Compound  Symmetry  Theory  Remark  Result
TiMoSi<sub>2</sub> (titanium molybdenum silicide)  Pmmm, no. 47  LDA  -  D<sub>calc</sub> 6.013 g/cm³; average nearest-neighbor distance 2.536 Å; length of lattice vector a 3.233 Å; unit-cell edge length b 3.907 Å; cell length c 4.373 Å; mean distance between the molybdenum site and the 12 closest atoms 2.729 Å
BaHF  F-43m  PBEsol  -  D<sub>calc</sub> 4.373 g/cm³; average nearest-neighbor distance 2.687 Å; length of lattice vector a 6.206 Å; mean distance between the barium site and the 8 closest atoms 2.687 Å
Ca2SnVO6  P4/mmm  PBEsol  -  D<sub>calc</sub> 4.832 g/cm³; average nearest-neighbor distance 2.063 Å; length of lattice vector a 3.899 Å; cell length c 7.816 Å; mean distance between the tin site and the 6 closest atoms 1.982 Å
InBP2  P3m1  PBEsol  -  D<sub>calc</sub> 4.397 g/cm³; average nearest-neighbor distance 2.123 Å; length of lattice vector a 3.600 Å; cell length c 6.312 Å; d<sub>avg</sub> (P site to first-shell neighbours) 2.108 Å
IrNi<sub>2</sub>Si<sub>6</sub> (iridium nickel silicide)  I4/mmm, no. 139  PBE  -  D<sub>calc</sub> 6.255 g/cm³; average nearest-neighbor distance 2.376 Å; length of lattice vector a 3.919 Å; cell length c 16.53 Å; mean distance between the iridium site and the 8 closest atoms 2.455 Å
ScZnAlC2  P-4m2  PBE  -  D<sub>calc</sub> 3.936 g/cm³; average nearest-neighbor distance 2.224 Å; length of lattice vector a 3.694 Å; cell length c 4.989 Å; mean distance between the aluminum site and the 6 closest atoms 2.322 Å
Zn<sub>2</sub>Hg<sub>2</sub>SeTe<sub>3</sub>  Pmm2, no. 25  PBE  -  D<sub>calc</sub> 6.554 g/cm³; average nearest-neighbor distance 2.663 Å; length of lattice vector a 4.440 Å; unit-cell edge length b 8.937 Å; cell length c 6.344 Å; mean distance between the zinc site and the 4 closest atoms 2.654 Å
PbSiCO  P3m1  rev-vdW-DF2  -  D<sub>calc</sub> 7.511 g/cm³; average nearest-neighbor distance 1.944 Å; length of lattice vector a 3.205 Å; cell length c 6.542 Å; mean distance between the silicon site and the 4 closest atoms 1.853 Å
In<sub>2</sub>Sb<sub>2</sub>SeTe<sub>5</sub>  Cm, no. 8  PBEsol  -  D<sub>calc</sub> 6.640 g/cm³; average nearest-neighbor distance 2.906 Å; length of lattice vector a 19.59 Å; unit-cell edge length b 4.227 Å; cell length c 7.255 Å; β (conventional cell) 97.68 deg
Ta<sub>3</sub>VS<sub>10</sub> (tantalum vanadium sulfide)  Cm, no. 8  PBEsol  -  D<sub>calc</sub> 4.421 g/cm³; average nearest-neighbor distance 2.264 Å; length of lattice vector a 11.75 Å; unit-cell edge length b 6.263 Å; cell length c 10.50 Å; β (conventional cell) 117.3 deg
W<sub>2</sub>Ir<sub>3</sub>Co<sub>3</sub> intermetallic  Amm2, no. 38  PBEsol  -  D<sub>calc</sub> 17.96 g/cm³; average nearest-neighbor distance 2.564 Å; length of lattice vector a 4.245 Å; unit-cell edge length b 5.353 Å; cell length c 9.125 Å; mean distance between the iridium site and the 12 closest atoms 2.644 Å
Li<sub>3</sub>Au intermetallic  Fm-3m, no. 225  PBEsol  -  D<sub>calc</sub> 5.910 g/cm³
aluminum antimonate  P-42<sub>1</sub>m, no. 113  PBEsol  -  D<sub>calc</sub> 5.646 g/cm³; average nearest-neighbor distance 1.902 Å; length of lattice vector a 4.712 Å; cell length c 5.635 Å; mean distance between the antimony site and the 6 closest atoms 1.984 Å
PbFe2HfO6  R32  PBE  not the ground state  D<sub>calc</sub> 8.635 g/cm³; average nearest-neighbor distance 2.015 Å; length of lattice vector a 5.484 Å; cell length c 13.14 Å; mean distance between the lead site and the 3 closest atoms 2.418 Å
BaSrZr<sub>2</sub>O<sub>6</sub> (barium strontium zirconium oxide)  P4/mmm, no. 123  PBE  -  D<sub>calc</sub> 5.620 g/cm³; average nearest-neighbor distance 2.267 Å; length of lattice vector a 4.205 Å; cell length c 8.410 Å; mean distance between the zirconium site and the 6 closest atoms 2.103 Å
TiAuLi<sub>2</sub> intermetallic  P4/mmm, no. 123  PBEsol  -  D<sub>calc</sub> 6.968 g/cm³; average nearest-neighbor distance 2.641 Å; length of lattice vector a 3.200 Å; cell length c 6.023 Å; mean distance between the lithium site and the 14 closest atoms 2.901 Å